Ga3VMg2 (space group Cmcm) by r2SCAN meta-GGA => mean Bader basin volume (Mg) 6.9 Å³, mean Bader basin volume (V) 16.6 Å³, mean Bader basin volume (Ga) 24.7 Å³
Sn4Al2Ba3 (space group C2/m) by r2SCAN meta-GGA => states at Fermi level with spin-orbit coupling 0.07 per eV per atom
BiTi4Sb (space group I4mm) by r2SCAN meta-GGA => colour CIELAB (L*) 72, colour CIELAB (a*) 4, colour CIELAB (b*) 4, colour CIELAB (C*) 5
Ba2Ir3SbO12 (space group C2) by r2SCAN meta-GGA => mean Bader charge (Ba) 1.70 e, mean Bader charge (Ir) 2.12 e, mean Bader charge (Sb) 3.04 e, mean Bader charge (O) -1.07 e
CaPd2Ag (space group P4/mmm) by r2SCAN meta-GGA => mean Bader basin volume (Ca) 11.7 Å³, mean Bader basin volume (Pd) 20.3 Å³, mean Bader basin volume (Ag) 18.7 Å³
SnRh4Ca2Ge3 (space group P-4m2) by r2SCAN meta-GGA => shear modulus 35.6 GPa, Young's modulus 97.5 GPa, Poisson ratio 0.37, density 7.40 g/cm³, hydrostatic bulk modulus 123 GPa, universal anisotropy index 0.33
LiAuBr2 (space group R-3m) by r2SCAN+rVV10 => formation energy -0.9 eV per atom
InSrBa (space group I4mm) by r2SCAN meta-GGA => volume 44 Å³ per atom